- monoclinic Ta2MoVC4 [C2/m]: r2SCAN meta-GGA mean density of states in a window of roughly ±0.2 eV centred on E_F 0.358 states/eV per atom
- tetragonal Cu6PbSb [P4/mmm], in the unit cell of Ni6PbSb: vdW-DF2 mean density of states in a window of roughly ±0.2 eV centred on E_F 0.262 states/eV per atom
- cubic BaSrZrNbO6 [F-43m]: r2SCAN meta-GGA mean density of states in a window of roughly ±0.2 eV centred on E_F 0.209 states/eV per atom
- Fe4Co2PtNi [Amm2]: LAK mean density of states in a window of roughly ±0.2 eV centred on E_F 0.642 states/eV per atom, spin polarization ratio near the Fermi energy -62.25 %, largest local magnetic moment (spin contribution) 3.081 μB